{"formula": "apatite-type La3Ba2Si3O12F", "xc": "r2SCAN shifted to the HSE06 gap", "E_onset (direct absorption, α = 1/μm) [eV]": 6.83, "theoretical absorption edge offset above E_g [eV]": 0.15, "E_onset (direct absorption, α = 10/μm) [eV]": 6.99, "linear absorption coefficient (direct transitions, 589 nm) [per μm]": 0.00, "ideal PCE at 0.5 μm absorber thickness (direct transitions only) [%]": 0.0}
{"formula": "MnNa2GeCl6", "sg": "R3", "xc": "r2SCAN+U shifted to the HSE06 gap", "E_onset (direct absorption, α = 1/μm) [eV]": 4.40, "theoretical absorption edge offset above E_g [eV]": 0.14, "E_onset (direct absorption, α = 10/μm) [eV]": 4.60, "linear absorption coefficient (direct transitions, 589 nm) [per μm]": 0.00, "ideal PCE at 0.5 μm absorber thickness (direct transitions only) [%]": 0.0}
{"formula": "C5H6BrNO4S", "sg": "P21/c", "xc": "r2SCAN+rVV10 shifted to the HSE06 gap", "E_onset (direct absorption, α = 1/μm) [eV]": 4.53, "theoretical absorption edge offset above E_g [eV]": 0.23, "E_onset (direct absorption, α = 10/μm) [eV]": 5.63, "linear absorption coefficient (direct transitions, 589 nm) [per μm]": 0.00, "ideal PCE at 0.5 μm absorber thickness (direct transitions only) [%]": 0.0}
{"formula": "TaTlOBr2Cl2", "sg": "C2", "xc": "r2SCAN+rVV10 shifted to the HSE06 gap", "E_onset (direct absorption, α = 1/μm) [eV]": 3.18, "theoretical absorption edge offset above E_g [eV]": 0.46, "E_onset (direct absorption, α = 10/μm) [eV]": 3.37, "linear absorption coefficient (direct transitions, 589 nm) [per μm]": 0.00, "ideal PCE at 0.5 μm absorber thickness (direct transitions only) [%]": 2.5}
{"formula": "indium metaphosphate", "sg": "Cc", "xc": "r2SCAN shifted to the HSE06 gap", "E_onset (direct absorption, α = 1/μm) [eV]": 7.02, "theoretical absorption edge offset above E_g [eV]": 0.40, "E_onset (direct absorption, α = 10/μm) [eV]": 7.89, "linear absorption coefficient (direct transitions, 589 nm) [per μm]": 0.00, "ideal PCE at 0.5 μm absorber thickness (direct transitions only) [%]": 0.0}
{"formula": "gallium vanadium bromide (Ga2VBr8)", "sg": "C2/m", "xc": "r2SCAN+U+rVV10 shifted to the HSE06 gap", "E_onset (direct absorption, α = 1/μm) [eV]": 3.77, "theoretical absorption edge offset above E_g [eV]": 0.61, "E_onset (direct absorption, α = 10/μm) [eV]": 5.17, "linear absorption coefficient (direct transitions, 589 nm) [per μm]": 0.00, "ideal PCE at 0.5 μm absorber thickness (direct transitions only) [%]": 0.8}
{"formula": "Li2W2O7", "sg": "P-1", "xc": "r2SCAN shifted to the HSE06 gap", "E_onset (direct absorption, α = 1/μm) [eV]": 5.24, "theoretical absorption edge offset above E_g [eV]": 0.10, "E_onset (direct absorption, α = 10/μm) [eV]": 5.44, "linear absorption coefficient (direct transitions, 589 nm) [per μm]": 0.00, "ideal PCE at 0.5 μm absorber thickness (direct transitions only) [%]": 0.0}
{"formula": "cesium thulium cadmium bromide (CsTmCdBr6)", "sg": "P312", "xc": "r2SCAN+rVV10 shifted to the HSE06 gap", "remark": "4f levels left out", "E_onset (direct absorption, α = 1/μm) [eV]": 4.80, "theoretical absorption edge offset above E_g [eV]": 0.09, "E_onset (direct absorption, α = 10/μm) [eV]": 5.18, "linear absorption coefficient (direct transitions, 589 nm) [per μm]": 0.00, "ideal PCE at 0.5 μm absorber thickness (direct transitions only) [%]": 0.0}
{"formula": "Lu3B5O12", "sg": "Pmna", "xc": "r2SCAN shifted to the HSE06 gap", "E_onset (direct absorption, α = 1/μm) [eV]": 7.61, "theoretical absorption edge offset above E_g [eV]": 0.45, "E_onset (direct absorption, α = 10/μm) [eV]": 8.13, "linear absorption coefficient (direct transitions, 589 nm) [per μm]": 0.00, "ideal PCE at 0.5 μm absorber thickness (direct transitions only) [%]": 0.0}
{"formula": "rubidium indium iodide (RbInI2)", "sg": "R-3m", "xc": "r2SCAN+rVV10 shifted to the HSE06 gap", "E_onset (direct absorption, α = 1/μm) [eV]": 3.36, "theoretical absorption edge offset above E_g [eV]": 0.15, "E_onset (direct absorption, α = 10/μm) [eV]": 3.81, "linear absorption coefficient (direct transitions, 589 nm) [per μm]": 0.00, "ideal PCE at 0.5 μm absorber thickness (direct transitions only) [%]": 2.0}
{"formula": "indium aluminum nitride (InAl2N3)", "sg": "Cc", "xc": "r2SCAN shifted to the HSE06 gap", "E_onset (direct absorption, α = 1/μm) [eV]": 3.33, "theoretical absorption edge offset above E_g [eV]": 0.11, "E_onset (direct absorption, α = 10/μm) [eV]": 4.10, "linear absorption coefficient (direct transitions, 589 nm) [per μm]": 0.00, "ideal PCE at 0.5 μm absorber thickness (direct transitions only) [%]": 2.1}
{"formula": "C13H7F4N", "sg": "P21", "xc": "r2SCAN+rVV10 shifted to the HSE06 gap", "E_onset (direct absorption, α = 1/μm) [eV]": 3.57, "theoretical absorption edge offset above E_g [eV]": 0.52, "E_onset (direct absorption, α = 10/μm) [eV]": 3.58, "linear absorption coefficient (direct transitions, 589 nm) [per μm]": 0.00, "ideal PCE at 0.5 μm absorber thickness (direct transitions only) [%]": 0.8}